First-principles data

Crystal, Symmetry, Method, Maximum atom-resolved spin moment [μ_B]
MgMn2O4, "Fddd, #70", r2SCAN+rVV10, 3.403
Li2FeSiO4, Pmn21, SOGGA11, 3.518